Computed values

According to PBE, a neutral tellurium vacancy defect in In2TeSe in No. 123 (calculated in a cell of 32 atoms) has an average outward displacement of the defect's nearest neighbors of -0.293 angstrom and a maximum host-atom displacement of 0.299 angstrom. At the PBEsol level, a neutral arsenic-on-gallium antisite defect in CuPt-ordered GaInAs2 in No. 160 (calculated in a cell of 28 atoms) shows an average outward displacement of the defect's nearest neighbors of 0.109 angstrom and a maximum host-atom displacement of 0.168 angstrom.